| compound | space group | method | result |
|---|---|---|---|
| monoclinic CuS$_{2}$O$_{5}$ | C2/c | r²SCAN+rVV10 | electron occupation of the 3d subshell per copper atom 9.3; occupied Cu 3d band center relative to the valence band maximum -2.09 eV; electron occupation of the 3p subshell per sulfur atom 2.0; occupied S 3p band center relative to the valence band maximum -5.89 eV; electron occupation of the 2p subshell per oxygen atom 4.7; occupied O 2p band center relative to the valence band maximum -4.48 eV |
| rhombohedral MnZnBr$_{4}$ | R$\bar{3}$m | HSE | theoretical smallest direct band-gap energy E$_{g}$,dir 4.25 eV |